Simulation summary

compound; symmetry; functional; net magnetic moment μ [μ_B/atom]
In3K4Pt5; Amm2; DFT (r2SCAN); 0.00